Relaxed structures from a DFT study of Mg on In's site near the interface of amorphous HfO2 on amorphous In3GaZn2O8

They can include metastable forms and reference structures, such as a clean host or a free molecule. Learned potentials proposed many of the starting structures, and made any amorphous part.

A periodic cell (Ga10Hf40In29MgO160Zn20, charge -1), relaxed in HSE06:
260
Lattice="11 0 0 0 11 0 0 0 26.6804" pbc="T T T"
O 4.327 5.79 0.33
In 1.734 9.246 0.264
O 5.031 0.066 0.531
O 3.506 8.311 0.726
Ga 0.768 4.03 0.766
Mg 9.752 1.69 0.868
O 10.465 5.369 0.908
Zn 4.992 1.916 1.127
O 0.469 7.735 1.082
O 7.033 5.348 1.427
Zn 6.921 7.424 1.424
O 7.395 9.682 1.458
O 8.881 7.386 1.585
In 9.591 9.443 1.788
O 0.549 2.564 1.912
O 0.705 10.179 1.896
In 1.855 0.947 1.971
O 1.917 5.054 1.956
In 4.894 9.561 1.974
Zn 7.288 0.552 2.053
In 3.661 6.555 2.107
O 9.267 0.448 2.424
Zn 5.921 4.17 2.42
In 8.892 5.259 2.371
Ga 0.739 6.452 2.405
O 3.52 2.166 2.453
O 6.418 2.329 2.486
O 5.386 7.648 2.764
O 9.158 3.259 2.899
O 3.11 10.417 2.934
Zn 2.993 3.848 3.259
O 2.121 7.351 3.283
O 4.591 5.061 3.441
O 5.792 10.779 3.515
O 10.488 6.011 3.657
In 1.529 9.248 3.695
Zn 4.21 0.862 3.843
O 10.254 9.124 3.887
Zn 7.73 2.431 3.953
In 10.978 3.352 4.002
O 0.676 1.283 4.3
O 7.892 5.672 4.265
In 9.925 0.159 4.458
In 5.767 6.605 4.665
In 9.216 7.424 4.652
O 1.83 4 4.763
O 7.261 8.136 4.878
O 8.011 0.706 4.956
In 6.622 9.99 5.276
O 3.457 1.332 5.507
O 7.07 3.115 5.691
O 9.832 3.721 5.69
O 3.82 6.916 5.681
O 1.829 9.299 5.749
Ga 8.11 4.665 5.853
In 1.513 1.118 6.247
In 2.591 5.268 6.209
O 4.725 9.725 6.303
O 6.307 5.528 6.354
O 10.624 0.041 6.509
O 9.886 7.911 6.549
Ga 3.342 8.481 6.514
Ga 4.249 0.416 6.902
In 7.622 1.439 6.946
Zn 5.508 3.614 6.86
Zn 0.279 9.183 6.952
O 7.403 10.377 7.195
O 5.556 1.585 7.399
O 3.826 4.26 7.485
O 8.782 5.306 7.487
O 1.03 5.513 7.501
In 10.578 3.978 7.679
O 2.73 0.29 7.911
O 0.842 2.24 7.925
Ga 9.143 7.04 7.941
O 9.067 2.307 8.086
Zn 6.383 6.052 8.17
O 2.834 8.112 8.255
In 10.301 0.579 8.557
O 7.536 7.562 8.748
O 6.329 4.083 8.817
O 0.471 9.76 8.853
Zn 1.481 6.73 8.977
In 7.024 9.669 9.077
O 10.405 7.017 9.291
Zn 5.415 1.329 9.403
Zn 2.136 1.922 9.351
In 4.301 4.47 9.524
In 2.615 9.787 9.518
O 5.005 10.396 9.58
O 7.278 1.25 9.74
In 8.018 3.355 9.746
O 9.032 10.038 9.731
O 10.037 4.231 9.798
O 5.271 6.419 9.828
O 3.982 2.462 9.892
Ga 10.499 8.799 10.25
O 2.664 5.651 10.252
O 10.422 1.19 10.518
O 2.317 0.441 10.741
O 1.324 8.032 10.704
Ga 9.8 5.9 10.778
In 7.006 7.055 10.977
In 3.782 7.178 11.129
In 8.521 0.575 11.247
O 1.646 2.957 11.188
O 8.008 5.267 11.167
O 6.639 9.071 11.153
O 9.161 7.659 11.327
O 3.57 9.14 11.547
Ga 5.159 10.129 11.536
In 10.609 3.021 11.579
Zn 0.756 0.379 11.843
O 8.515 2.702 11.768
In 3.561 1.917 11.924
O 4.038 4.057 12.128
In 2.032 4.776 12.106
O 10.802 9.681 12.08
O 5.419 0.878 12.23
O 10.876 5.23 12.168
O 5.409 6.744 12.546
In 1.326 8.318 12.777
Zn 8.046 4.208 12.904
O 8.066 10.697 13.027
In 9.124 8.793 13.082
O 10.832 1.51 13.158
O 2.596 6.588 13.167
Ga 4.975 5.093 13.278
O 2.623 1.008 13.565
O 5.212 9.855 13.678
O 6.395 4.094 13.806
O 10.703 7.49 13.857
O 1.233 3.929 13.954
Zn 5.876 8.047 13.98
O 7.737 7.748 14.107
Hf 6.366 0.416 14.215
Zn 3.38 10.371 14.334
O 9.201 4.594 14.415
Hf 10.976 5.579 14.371
O 2.243 8.77 14.641
Zn 9.797 0.731 14.701
Hf 1.198 2.03 14.688
O 4.324 5.305 15.014
O 5.218 1.926 15.103
Hf 3.134 7.003 15.343
O 8.083 0.455 15.391
O 0.502 10.951 15.394
Zn 8.296 6.722 15.579
O 10.449 2.44 15.663
O 4.898 7.979 15.675
Hf 5.828 3.899 15.781
O 1.488 5.915 15.816
O 2.469 2.378 16.235
O 5.875 10.771 16.192
O 10.014 5.953 16.25
O 3.13 10.722 16.291
O 7.492 2.811 16.389
Hf 9.265 3.867 16.438
O 6.959 5.453 16.389
Hf 1.382 9.742 16.685
Hf 4.354 1.215 16.859
O 7.648 7.939 17.07
O 2.482 7.835 17.249
Hf 5.817 8.936 17.206
Hf 7.793 0.921 17.322
O 4.671 3.389 17.346
O 10.801 8.295 17.386
O 0.149 4.117 17.595
Hf 0.656 6.421 17.647
O 9.476 10.694 17.673
Hf 2.029 3.32 17.916
O 9.254 2.088 18.245
O 8.647 4.665 18.215
O 5.959 1.277 18.337
Hf 7.095 6.027 18.356
O 5.32 7.399 18.439
Hf 9.049 8.815 18.351
O 4.506 9.901 18.529
O 7.227 10.027 18.523
O 1.296 10.681 18.474
O 3.373 1.891 18.686
O 2.193 5.192 18.705
O 0.908 2.142 19.123
Hf 10.496 0.576 19.234
O 5.982 4.818 19.319
Hf 10.063 3.686 19.44
Hf 3.642 8.156 19.422
Hf 5.257 3.003 19.471
O 10.7 5.888 19.503
O 8.363 7.194 19.505
O 1.528 7.732 19.754
O 10.028 9.502 19.996
Hf 5.9 10.699 20.037
Hf 2.508 0.692 20.105
O 6.836 2.468 20.54
Hf 1.544 5.79 20.641
O 4.528 1.041 20.733
O 9.846 1.953 20.705
O 8.718 4.499 20.727
O 3.643 6.558 20.66
O 2.726 9.729 20.749
O 5.07 9.031 20.913
O 0.647 0.195 21.002
O 0.499 4.005 21.027
O 4.303 3.697 21.162
Hf 9.316 6.334 21.151
Hf 0.716 9.085 21.196
O 7.333 10.628 21.376
O 2.31 1.935 21.725
O 0.121 6.984 21.878
Hf 7.513 3.495 22.043
Hf 0.326 2.154 22.097
O 8.066 7.598 22.105
Hf 4.4 5.501 22.253
O 6.417 5.21 22.404
O 2.265 5.646 22.538
Hf 3.901 9.153 22.616
Hf 4.167 2.16 22.677
Hf 8.228 9.517 22.661
O 1.968 8.569 22.822
O 10.241 9.399 22.785
O 4.2 0.05 23.126
O 8.867 5.334 23.078
O 6.205 2.358 23.274
O 8.922 2.595 23.3
O 4.782 7.383 23.272
O 0.594 0.689 23.717
O 4.041 4.058 23.652
O 0.445 3.262 23.811
Hf 7.291 6.575 23.818
Hf 1.351 6.872 23.833
O 7.295 8.638 24.25
O 8.626 10.895 24.245
O 3.219 1.842 24.576
Hf 9.737 4.194 24.592
Hf 7.555 1.688 24.711
Hf 10.527 10.247 24.696
O 6.137 0.186 24.932
O 10.942 5.912 24.91
O 3.75 9.215 24.851
O 5.766 5.826 25.005
O 2.815 6.314 25.045
O 0.609 8.511 25.232
Hf 4.129 0.134 25.281
Hf 1.149 1.898 25.284
O 7.998 3.529 25.451
O 8.434 6.252 25.484
Hf 3.812 4.349 25.62
Hf 4.502 7.406 25.6
Hf 7.32 9.895 26.055
O 10.866 0.533 26.191
O 10.573 3.073 26.19
O 9.313 9.14 26.214
O 2.137 3.515 26.295
Zn 6.747 4.692 26.316
O 5.239 3.224 26.432
Hf 10.044 7.11 26.381
O 2.382 0.306 26.516
O 6.065 8.304 26.536
O 7.981 0.927 26.627

A periodic cell (Ga10Hf40In29MgO160Zn20, charge -1), relaxed in HSE06:
260
Lattice="11 0 0 0 11 0 0 0 26.6804" pbc="T T T"
O 5.215 3.358 0.037
O 4.322 5.81 0.348
In 1.783 9.204 0.287
O 4.163 0.167 0.569
Ga 0.766 4.065 0.74
O 3.586 8.344 0.708
Mg 9.788 1.737 0.853
O 10.412 5.474 0.911
O 0.342 7.822 1.141
Zn 4.753 1.871 1.158
O 6.828 9.918 1.286
O 7.062 5.47 1.397
Zn 6.884 7.565 1.597
In 9.839 9.421 1.815
O 0.855 10.271 1.837
Zn 7.341 0.694 1.851
O 1.892 5.105 1.901
O 0.466 2.661 1.95
Zn 5.755 4.16 1.987
In 3.673 6.611 2.107
In 4.812 9.723 2.062
O 8.721 7.654 2.28
O 9.267 0.352 2.387
O 6.314 2.297 2.417
In 8.824 5.263 2.419
Ga 0.692 6.456 2.396
In 1.694 1.055 2.474
O 3.415 2.224 2.612
O 5.311 7.748 2.842
O 9.053 3.25 2.93
O 2.09 7.357 3.241
O 3.057 10.474 3.214
Zn 2.977 3.976 3.301
O 4.626 5.074 3.326
O 10.503 5.887 3.663
O 5.709 10.828 3.666
Zn 7.552 2.427 3.924
In 1.6 9.197 3.899
Zn 4.239 0.987 3.971
In 10.884 3.548 4.027
O 10.438 9.207 3.978
O 0.608 1.381 4.338
O 7.868 5.686 4.303
In 9.877 0.2 4.482
In 9.116 7.507 4.503
In 5.735 6.567 4.662
O 1.791 4.048 4.794
O 7.978 0.717 4.956
O 7.169 8.119 5.008
In 6.561 9.987 5.349
O 3.398 1.399 5.606
O 7.015 3.101 5.691
O 9.774 3.741 5.748
O 3.798 6.884 5.764
Ga 8.048 4.665 5.864
O 1.85 9.138 5.95
In 1.46 1.243 6.312
In 2.555 5.256 6.287
O 6.229 5.466 6.349
O 10.637 0.077 6.526
O 9.816 7.914 6.459
O 4.697 9.721 6.45
Ga 3.394 8.414 6.694
In 7.596 1.459 6.942
Zn 5.448 3.582 6.872
Zn 0.189 9.176 6.948
Ga 4.187 0.423 6.97
O 7.425 10.4 7.225
O 5.531 1.565 7.427
O 3.765 4.198 7.535
O 8.68 5.333 7.518
O 0.971 5.547 7.536
In 10.502 4.017 7.725
Ga 9.084 7.089 7.884
O 2.652 0.344 7.952
O 0.791 2.312 7.976
O 9.03 2.302 8.114
Zn 6.465 5.993 8.15
O 2.982 8.072 8.503
In 10.257 0.575 8.585
O 7.503 7.601 8.735
O 6.317 4.017 8.822
O 0.445 9.738 8.863
Zn 1.37 6.702 9.046
In 6.992 9.696 9.095
O 10.322 7.035 9.264
Zn 5.403 1.328 9.439
Zn 2.072 2.006 9.415
In 2.546 9.894 9.522
In 4.318 4.431 9.557
O 4.931 10.405 9.601
O 7.258 1.214 9.784
In 7.994 3.33 9.788
O 9.999 4.24 9.82
O 5.329 6.354 9.756
O 9.017 10.046 9.753
O 3.958 2.442 9.923
O 2.678 5.654 10.237
Ga 10.455 8.787 10.271
O 10.411 1.215 10.533
In 3.788 7.345 10.67
O 1.237 7.948 10.728
O 2.269 0.487 10.785
Ga 9.761 5.913 10.781
In 6.978 7.057 11.002
O 6.551 9.057 11.124
O 1.626 3.005 11.193
O 7.975 5.27 11.175
In 8.528 0.578 11.28
O 9.122 7.665 11.338
In 10.601 3.048 11.631
O 3.479 9.132 11.553
Ga 5.092 10.13 11.562
O 8.504 2.705 11.801
Zn 0.716 0.374 11.877
In 3.543 1.937 11.959
O 4.023 4.061 12.121
In 2.036 4.829 12.094
O 10.789 9.671 12.084
O 5.393 0.882 12.238
O 10.86 5.253 12.159
O 5.257 6.789 12.457
In 1.328 8.307 12.786
Zn 8.081 4.247 12.927
O 8.026 10.654 13.017
In 9.108 8.778 13.111
O 10.802 1.504 13.177
Ga 4.97 5.136 13.228
O 2.259 6.478 13.415
O 2.611 1.002 13.58
O 5.175 9.843 13.642
O 6.399 4.151 13.766
O 1.212 3.896 13.934
O 10.664 7.546 13.914
Zn 5.811 8.018 13.931
O 7.675 7.684 14.045
Hf 6.358 0.39 14.201
Zn 3.369 10.362 14.347
O 9.267 4.626 14.403
Hf 0.073 5.633 14.376
Zn 9.803 0.718 14.734
Hf 1.194 2.034 14.693
O 2.244 8.765 14.668
O 4.338 5.313 14.982
O 5.242 1.929 15.071
O 8.083 0.417 15.385
Hf 3.116 6.966 15.366
O 0.503 10.939 15.392
Zn 8.317 6.718 15.538
O 10.448 2.419 15.686
Hf 5.852 3.901 15.738
O 4.889 7.969 15.657
O 1.527 5.835 15.919
O 5.85 10.742 16.146
O 2.485 2.391 16.222
O 7.525 2.807 16.345
O 10.047 5.971 16.251
O 3.126 10.734 16.294
Hf 9.289 3.89 16.406
O 6.992 5.439 16.368
Hf 1.389 9.728 16.667
Hf 4.367 1.22 16.825
O 7.673 7.933 17.046
Hf 5.832 8.919 17.174
Hf 7.824 0.923 17.307
O 4.714 3.384 17.318
O 2.505 7.829 17.276
O 10.819 8.294 17.39
O 0.148 4.101 17.604
Hf 0.659 6.423 17.678
O 9.504 10.671 17.666
Hf 2.025 3.312 17.908
O 9.261 2.057 18.25
O 8.654 4.641 18.202
O 5.977 1.26 18.286
Hf 7.104 6.007 18.338
Hf 9.06 8.796 18.349
O 5.336 7.366 18.4
O 4.537 9.877 18.511
O 7.255 10.021 18.499
O 1.324 10.663 18.465
O 3.395 1.891 18.666
O 2.216 5.164 18.721
O 0.92 2.12 19.119
Hf 10.523 0.544 19.222
O 6.01 4.786 19.322
Hf 5.279 2.967 19.426
Hf 10.063 3.658 19.419
Hf 3.652 8.132 19.367
O 10.707 5.871 19.503
O 8.374 7.162 19.486
O 1.534 7.698 19.735
O 10.052 9.464 20.015
Hf 5.963 10.683 20.03
Hf 2.552 0.65 20.075
O 6.861 2.377 20.488
Hf 1.572 5.765 20.628
O 4.561 1.006 20.699
O 9.853 1.915 20.689
O 8.737 4.463 20.732
O 3.67 6.562 20.659
O 2.773 9.682 20.72
O 5.15 9.011 20.864
O 0.694 0.164 20.976
O 0.509 3.997 20.996
O 4.355 3.635 21.145
Hf 9.35 6.306 21.134
Hf 0.771 9.059 21.198
O 7.398 10.608 21.386
O 2.35 1.903 21.698
O 0.167 6.951 21.882
Hf 0.356 2.14 22.032
Hf 7.526 3.399 21.994
O 8.136 7.614 22.073
Hf 4.448 5.433 22.207
O 6.466 5.123 22.359
O 2.319 5.561 22.508
Hf 4.027 9.053 22.573
Hf 4.198 2.112 22.659
Hf 8.364 9.531 22.654
O 2.078 8.494 22.807
O 10.376 9.4 22.83
O 8.887 5.364 23.061
O 4.218 10.994 23.073
O 5.013 7.272 23.153
O 6.237 2.249 23.259
O 8.938 2.567 23.277
O 0.482 0.779 23.621
O 4.11 4.002 23.649
Hf 7.25 6.583 23.712
O 0.466 3.285 23.755
Hf 1.425 6.81 23.792
O 7.323 8.652 24.17
O 8.699 10.843 24.308
Hf 9.732 4.164 24.509
O 3.234 1.831 24.593
Hf 7.592 1.631 24.731
O 4.037 9.067 24.724
Hf 10.771 10.266 24.739
O 0.008 5.826 24.866
O 5.791 5.726 24.98
O 2.918 6.272 24.988
Hf 4.001 0.027 25.189
O 6.093 0.182 25.162
Hf 1.131 1.952 25.197
O 0.571 8.323 25.214
O 7.995 3.512 25.402
O 8.465 6.294 25.44
O 1.945 10.685 25.506
Hf 3.859 4.345 25.618
Hf 4.629 7.349 25.631
Hf 7.381 9.8 25.98
O 10.812 0.69 26.172
O 10.595 3.191 26.168
Hf 10.144 7.062 26.224
O 2.164 3.498 26.291
Zn 6.969 4.864 26.266
O 6.306 8.075 26.448
O 9.352 9.099 26.356
O 8.055 0.987 26.632
